DFT results

orthorhombic InAg₄La in Cmmm, no. 65 was studied in DFT-r2SCAN, where its 589 nm reflectivity equals 63.31 %, its refractive index n (λ = 589 nm) equals 1.601, its optical constant k at λ = 589 nm equals 3.269, its refractive index n (λ = 193 nm) equals 0.939 and its optical constant k at λ = 193 nm equals 1.719.
Within r2SCAN+rVV10, ζ-Fe2N-type CV₂ is found to have a 589 nm reflectivity of 57.41 %, a refractive index n (λ = 589 nm) of 3.675, an optical constant k at λ = 589 nm of 3.558, a refractive index n (λ = 193 nm) of 2.055 and an optical constant k at λ = 193 nm of 2.816.
hexagonal La₂RbCsO₄ in P6̄m2, no. 187 (-3% axial strain in the [11̄00] direction) was studied in HSE06+BSE, where its 589 nm reflectivity equals 11.99 % and its refractive index n (λ = 589 nm) equals 2.059.
Zr2TiPd2Ni2As4 in Pm (+3% biaxial strain in the (001) plane) was studied in DFT-r2SCAN, where its 589 nm reflectivity equals 50.23 %, its refractive index n (λ = 589 nm) equals 3.512, its optical constant k at λ = 589 nm equals 2.805, its refractive index n (λ = 193 nm) equals 1.807 and its optical constant k at λ = 193 nm equals 2.022.